compound  symmetry  method  V/N [Å³/atom]
GaB2As2Sb  I-4m2, No. 119  DFT-LDA  17.5